DFT results

* amorphous oxide of Ga and Zn in the atomic ratio 2:1, H atom (neighbours Ga at 1.57 Å (which has 3 O), Zn at 2.01 Å (4 O); nearest O at 2.57 and 2.71 Å) at an O vacancy holding one H (charge -1; as H on metal; the missing O was bonded to 2 Ga and 1 Zn; nearest metals Ga at 1.7 Å, Zn at 2.0 Å, Ga at 2.5 Å, Zn at 3.0 Å and Ga at 3.1 Å): DFT (r2SCAN) (remark: such values missed their lab check, which had only other elements; a learned potential made the glass; metals trap two of the electrons) C_Q(²H) 0.076 MHz, EFG asymmetry parameter η 0.22